Calculated properties

At the PBEsol on rescaled r2SCAN geometries level, an isolated [100] wire in vacuum, 0.78 nm in diameter, of orthorhombic TiSi2 (Cmcm) (12 atoms per unit cell, composition Ti4Si8, T = 300 K, transport along the wire axis) (remark: not checked against measurements) shows a ballistic conductance (Fermi level shifted by -0.2 eV) of 2.42 G₀, a ballistic conductance (Fermi level shifted by -0.1 eV) of 2.98 G₀, a ballistic conductance (Fermi level shifted by +0.1 eV) of 2.62 G₀ and a ballistic conductance (Fermi level shifted by +0.2 eV) of 3.23 G₀. At the PBEsol on rescaled r2SCAN geometries level, an isolated [2-1-10] wire in vacuum, 0.58 nm in diameter, of trigonal Pd2Al3 (P-3m1) (7 atoms per unit cell, composition Al4Pd3, T = 300 K, transport along the wire axis) (remark: not checked against measurements) shows a ballistic conductance of 4.13 G₀, a ballistic conductance per cross-sectional area of 1.22 ×10¹⁵ S/m², a ratio to the bulk's ballistic conductance per area of 2.18 and a ratio to the bulk's conductivity (at the same constant relaxation time) of 1.58.